At the r²SCAN level, Sr3Ni2Zn2P4 in P-3m1 shows a mean Sr Bader volume of 18.3 Å^3, a mean Ni Bader volume of 17.2 Å^3, a mean Zn Bader volume of 13.9 Å^3 and a mean P Bader volume of 25.8 Å^3.
At the r²SCAN level, Hf6VBi2 in P-62m shows a mean Hf Bader volume of 19.1 Å^3, a mean V Bader volume of 20.1 Å^3 and a mean Bi Bader volume of 32.0 Å^3.